First-principles data

Task: estimate the optB88-vdW//rev-vdW-DF2 result for CH3O adsorbed on Mo(110) precovered with 2.3 acac per nm² (1.75 nm² cell, acac: acetylacetonate) (remark: the same calculation in rev-vdW-DF2 missed its lab check on clean surfaces; the layer has a lower arrangement that the search missed; the clean surface's cell may differ in width).
Answer: adsorption energy difference from the bare surface (positive if weaker) 0.31 eV

Q: What does harmonic transition-state theory on r2SCAN+rVV10//rev-vdW-DF2 give for the reaction Ni(iPr-amd)2* → Ni(iPr-amd)* + iPr-amd* on Al/Ni-terminated NiAl(110) precovered with 2.4 CH3 per nm² (1.64 nm² cell, iPr-amd: N,N'-diisopropylacetamidinate) (remark: the same calculation in rev-vdW-DF2 missed its lab check on clean surfaces' barriers; only an estimate, as no saddle converged; may be too fast, as any rise to the separated fragments isn't counted)?
A: The log10 k_fwd (s⁻¹) at 200 °C is 8.8, the log10 k_fwd (s⁻¹) at 300 °C is 9.5 and the log10 k_fwd (s⁻¹) at 400 °C is 10.1.

Task: estimate the r2SCAN meta-GGA result for Si replacing Co at the coincidence-site interface joining the (001) face of B20 CoSi to the Ta-terminated (0001) face of WC-structured TaN (Co-site antisite 1.0 Å from the interface, one per 1.54 nm², 8:21 cell match, 0° rotation, TaN strain -0.5% and -1.5%) (remark: not checked against measurements; an idealized interface, with no sites tried inside the TaN; r2SCAN probably overstates its magnetism; the host has moments that may be an artifact; the interface was relaxed in a higher electronic state).
Answer: E_seg vs. substitutional solute in bulk CoSi (E_seg < 0: segregation favored) -1.50 eV

Q: What does HSE06 + transition-state theory with a kT/h prefactor give for a Ga dangling bond (backed by two As and one O) near the interface of Al2O3 on cation-terminated In0.5Ga0.5As(001) (0.5 Å into the In0.5Ga0.5As from interface 2, the lower cation-terminated (001) face of In0.5Ga0.5As against Al2O3, total charge -1, reaction: Ga-H → bare Ga + H in a nearby bond) (remark: one path at one site in one model; the bonds that change differ from those named; not checked against measurements)?
A: The log10(k_forward [s⁻¹]), ZPE included, at 125 °C is -3.2, the log10(k_forward [s⁻¹]), ZPE included, at 400 °C is 3.6, the log10 k_−1 (k_−1 in s⁻¹, reverse step, ZPE-corrected) at 125 °C is 8.1 and the log10 k_−1 (k_−1 in s⁻¹, reverse step, ZPE-corrected) at 400 °C is 10.3.

Q: What does r2SCAN meta-GGA give for TaN (P-6m2) (WC-type structure, in tension along [2-1-13], other stresses relaxed) (remark: past the first instability in r2SCAN)?
A: The true tensile stress σ at ε = 15% is 48.0 GPa, the true tensile stress σ at ε = 17.5% is 48.8 GPa, the true tensile stress σ at ε = 20% is 48.1 GPa and the true tensile stress σ at ε = 22.5% is 46.1 GPa.

Task: estimate the HSE06 hybrid DFT result for V_As defect in the interface region of HfO₂ on GaAs(110) (7.1 Å into the GaAs from interface 1, the upper (110) face of GaAs against HfO2, at a site bonded to 4 Ga, Fermi level at the VBM of GaAs, against grey As) (remark: one site in one model; not checked against measurements).
Answer: formation energy, charge state +3 3.16 eV, formation energy, charge state +2 3.24 eV, formation energy, charge state +1 2.91 eV, formation energy, charge state 0 3.66 eV and formation energy, charge state -1 4.19 eV

Task: estimate the r2SCAN-D4//ωB97X-D3(BJ) result for the gas-phase dissociative electron attachment e⁻ + Te(NEt2)(OH) → Te(OH) + NEt2⁻ (remark: not checked against measurements).
Answer: 0 K thermochemical threshold energy 1.16 eV

Task: estimate the RPBE result for a Ge dangling bond with mixed back-bonding (two Si, one Ge) near SiO₂-covered relaxed Si₀.₂₅Ge₀.₇₅(001) (0.9 Å into the Si0.25Ge0.75 from interface 1, total charge 0, reaction: Ge• + H2O → Ge-OH + H) (remark: one path at one site in one model; the released atom ends up bonded, not free; not checked against measurements).
Answer: energy barrier from the initial state to the transition state 0.93 eV

Q: What does HSE06 hybrid DFT give for a complex of a W-on-In substitution and a Li-on-Zn substitution (WIn–LiZn) in InGaZnO₄ (P2/m, #10) (Ga and Zn ordered in rows, charge +1, spin 1/2, on the In site with 6 O at a mean 2.19 Å, about C1 symmetry, nucleus: O with 1 W at 2.00 Å, 1 Zn at 2.06 Å and 2 In at 2.22 to 2.24 Å, 2.0 Å from the atom with the most spin) (remark: sensitive to the k-mesh)?
A: The Fermi contact hyperfine coupling a_iso of ¹⁷O is -2.98 MHz, the anisotropic ¹⁷O hyperfine coupling constant b (A∥ = a + 2b) is -6.12 MHz, the eQV_zz/h at the ¹⁷O nucleus is -0.95 MHz, the η_EFG is 0.76, the ∫(ρ↑ − ρ↓) dV over the atom's Voronoi cell is 0.047 electrons and the spin-up minus spin-down p occupation in the atom's PAW sphere is 0.015 electrons.

Task: estimate the HSE06 hybrid DFT result for a complex of interstitial N and an Al-on-Ga substitution (Nᵢ–Al_Ga) in alpha-GaN (most stable configuration of each charge state) (remark: not checked against measurements).
Answer: acceptor ionization energy (-/0) 2.40 eV, shift per unit pressure of the (0/-1) defect level measured from the valence band edge, ET − EV 2 meV/GPa and d(EC − ET)/dp, 0/-1 level 36 meV/GPa

Q: What does PBEsol on HSE06 geometries give for a complex of a Zn-on-Al substitution and a Zn-on-Al substitution (ZnAl–ZnAl) in wurtzite AlN (P6₃mc, #186) (charge 0, spin 1, about Cs symmetry, nucleus: Zn with 4 N at 1.94 to 2.30 Å, part of the defect, 1.98 Å from the atom with the most spin) (remark: not a gapped ground state in this method; sensitive to the k-mesh; the isotropic part lacks core polarization)?
A: The ⁶⁷Zn isotropic hyperfine interaction A_iso is -13.5 MHz and the b(⁶⁷Zn) (hyperfine convention A∥ = a + 2b) is 0.63 MHz.

Q: What does optB88-vdW//rev-vdW-DF2 give for dissociation of adsorbed MoO₂Br₂ into MoOBr₂* and O* on Si-terminated Mo₅Si₃(110) (remark: this method puts whole depositions too far uphill)?
A: The reaction energy with each species adsorbed separately is -1.04 eV.

Task: estimate the ωB97M-V/SMD//B3LYP-D4 result for the Si-Si bond of Si(OH)₂-Si on an edge of an H-terminated ten-atom silicon cluster (a (100) surface model), oxidized by H₂O₂ in the presence of HCl in water (3 more explicit waters, c(etchant) = 1 mol/L, etchant preassembled, oxidation in multiple steps) (remark: this method missed its lab check).
Answer: Δ‡G at 25 °C (greatest increase from the reactants or any preceding local minimum) 98.9 kJ mol⁻¹ and log10 of the per-bond transition state theory rate in s⁻¹ at 25 °C with 1 M preformed etchant complex -4.5

Task: estimate the HSE06 on r2SCAN geometries result for an O atom (bonded to 3 Ga; 3.60 Å from the defect) at interstitial H (charge -1; as a hydroxyl; nearest metals Ga at 2.5 Å, Ga at 2.5 Å, Ga at 2.7 Å, Ga at 3.2 Å and Ga at 3.2 Å) in amorphous Ga₂O₃ (remark: such values missed their lab check; a learned potential made the glass; metals trap two of the electrons).
Answer: ¹⁷O NMR quadrupolar coupling parameter C_Q 6.29 MHz

Q: What does RPBE//rev-vdW-DF2 give for the reaction Ni(tmeda)Cl2* → NiCl2* + tmeda* on Ni(111) (tmeda: tetramethylethylenediamine) (remark: this method puts whole depositions too far uphill; may be bound too weakly, as this method favours another spin)?
A: The reaction energy with each species adsorbed separately is 0.11 eV.

Task: estimate the HSE06 hybrid DFT result for the Ti_Si–H complex near the Si(001)/Si₄O₅N₂ interface (3.1 Å from interface 1 on the Si side) (remark: one site in one model; not checked against measurements).
Answer: energy of the 0/-1 charge transition level above the valence-band maximum of silicon 0.93 eV

Task: estimate the PBEsol on rescaled r2SCAN geometries result for O trapped at a vacancy of Ta in TaSi2 (P6222) (O next to 3 Si) (remark: not checked against measurements).
Answer: Eb of interstitial O to the vacancy (no ZPE, Eb > 0 for attraction) 1.79 eV and vacancy trap binding energy for the oxygen interstitial (attraction positive, r2SCAN ZPVE included) 1.80 eV

Task: estimate the DFT-LDA result for Zn,Mo-codoped polar orthorhombic ZrO₂ (Pca2₁) with 6.25% Zn and 6.25% Mo on the cation sites (zero stress, single Zr₂₈Zn₂Mo₂O₆₄ SQS, single domain, axis 1 ∥ long axis, axis 3 ∥ P (fluorite reference)) (remark: not checked against measurements).
Answer: elastic constant C44 76 GPa, elastic constant C55 80 GPa and elastic constant C66 103 GPa

Task: estimate the RPBE on r2SCAN geometries result for interstitially incorporated Mo in amorphous Ti₃₇Al₂₇C₃₆ (seeded in the largest open-volume sites and relaxed, site-averaged) (remark: not checked against measurements; a learned potential made the glass; an estimate, as the glass settled further at some sites).
Answer: solution energy with bulk molybdenum as the reference state 0.39 eV

Task: estimate the harmonic transition-state theory on rev-vdW-DF2 result for the reaction Ru(EtCp)2* + O* → Ru(cyclo[C(CHCH3)CHCHCHCH])(EtCp)* + OH* on Ru(0001) (remark: this method missed its lab check on barriers; an adsorbate's ring lies on the surface, and has nearly left its metal; no saddle, and the path may rise further).
Answer: base-10 logarithm of the per-site reverse rate constant in s⁻¹ at 300 °C and unit coverages -10.5

Q: What does r2SCAN+rVV10 give for the reaction Si-C + H2S → Si-SH + H-C of one molecule with one Si-C bond in amorphous SiOCN with 11 at.% H (Si₄₀O₄₀N₁₈C₁₀H₁₄ model) (at one 2.03 Å bond picked for a low transition state, with the attacked Si bonded to 1 O, 1 N and 2 C, and the leaving C to 4 Si at angles of 99°, 115° and 116° to the bond, with the molecule beside it, before it reacts) (remark: the glass is a bond-switching model)?
A: The interatomic distance from the attacked Si center to the leaving-group C is 2.02 Å, the interatomic distance from the attacked Si center to the S of the reacting molecule is 4.05 Å, the distance between the attacking molecule's sulfur and the transferring hydrogen is 1.34 Å and the distance d(C–H) between the leaving and transferred atoms is 3.70 Å.

Task: estimate the RPBE + harmonic transition-state theory on rescaled r2SCAN geometries and vibrations result for S interstitial migration in TiC (Fm3̄m, #225) (resting state: S_C + kicked-out C) (remark: not checked against measurements; the lowest interstitial has a host atom off its site, which may take a high barrier to reach; in the undisturbed crystal it would dissolve less, bind to vacancies much more strongly and perhaps move faster; a lower path may have been missed; most of the impurity would be trapped at vacancies, so a measured diffusivity would be lower; reaching this path from the most stable site may cost more).
Answer: log10 diffusivity (m²/s, T = 100 °C) -80.1, log10 diffusivity (m²/s, T = 400 °C) -47.8, log10 diffusivity (m²/s, T = 800 °C) -32.8, diffusion Ea (local Arrhenius slope, 400 °C) 5.38 eV and log10 of the diffusion pre-exponential factor D0 (m²/s) at 400 °C -7.5

Q: What does ωB97M-V//r2SCAN+rVV10 give for the ligand transfer F* + AlH(CH3)2 → H* + AlF(CH3)2, which hands H to a top Al atom (originally bonded to 3 O and 3 F) on fluorinated α-Al₂O₃(0001) with 15.3 F/nm² (lateral cell area of 1.37 nm²) (remark: r2SCAN+rVV10 missed its lab check on barriers; a lower path may exist)?
A: The Ea from the adsorbed state is 1.67 eV, the energy of the transition state relative to the isolated reactants is 1.26 eV, the activation energy of the reverse reaction, measured from an intermediate is 1.51 eV and the maximum energy climb along the path through desorption, from any state to a later one is 1.67 eV.

Task: estimate the r2SCAN meta-GGA result for a Ga atom (with a share of the trapped electrons; neighbours O at 1.86, 1.87 and 1.91 Å; nearest metal In at 2.60 Å; 4.75 Å from the defect) at interstitial H (charge -1; as a hydroxyl; nearest metals In at 2.4 Å, Ga at 2.6 Å, In at 2.8 Å, Ga at 3.1 Å and Ga at 3.3 Å) in amorphous oxide of In and Ga in the atomic ratio 1:1 (remark: a learned potential made the glass; metals trap two of the electrons, and in HSE06 such forms are almost never as stable as charge +1).
Answer: additional s electron count in the atom's sphere compared with its defect-free value 0.10